First-principles data

[PET-OMat-S (machine-learned potential)] RuPdNi2Si8 (space group P4/mmm): formation enthalpy = -0.34 eV atom⁻¹
[DFT-PBEsol] CGeSn2 (space group P3m1): cell volume per atom = 21.7 Å^3/atom
[optB88-vdW] Mo2S6W (space group Cm), ε_[010] = -1.5%, uniaxial: cell volume per atom = 18.3 Å^3/atom
[DFT-PBEsol] WO3 (space group P4/nmm): elastic stiffness c33 = 240.5 GPa, elastic stiffness c44 = 60.82 GPa
[PET-MAD-S 1.6 (machine-learned potential)] AsNa3Se3 (space group P213): cell volume per atom = 25.2 Å^3/atom
[DFT (LDA)] Pt2NiCu9 (space group P4/mmm): cell volume per atom = 11.6 Å^3/atom
[r2SCAN+rVV10] HfSiC2 (space group P63mc): conduction-band effective mass = 0.53 m₀
[PW91] Fe6Si6Zr (space group P6/mmm) (remark: not the ground state): net magnetic moment μ = 0.61 μ_B/atom